First-principles data

Q: What does r2SCAN on r2SCAN+rVV10 geometries give for an F atom (in F2Si; bonded to Si; one of 2 alike) of reacted SiF2 (turned into F2HOSi (with OH from the slab, on Si)) on α-cristobalite SiO2(101) with 4.9 single silanols per nm² (coverage 0.61 per nm²) (remark: other products may be lower)?
A: The net Bader charge of the fluorine atom in the ground state is -0.84 e, the QTAIM charge of F in the presence of the core hole, including the hole's charge is -0.01 e, the screening electrons gained by the adsorbate with the core hole (Bader count, which overstates charge transfer) is 0.55 and the highest minus lowest initial-state F 1s core-level shift (CLS) among like atoms is 0.13 eV.

Q: What does r2SCAN meta-GGA give for a complex of fluorine at the oxygen position and fluorine at the oxygen position in monoclinic hafnia (P21/c) (charge -2, on the O site with 3 Hf at 2.04 to 2.14 Å, atom: F with 4 Hf at 2.25 to 2.67 Å, 1 F at 2.29 Å and 5 O at 2.49 to 2.71 Å, part of the defect)?
A: The net Bader charge on F in the ground state is -0.83 e.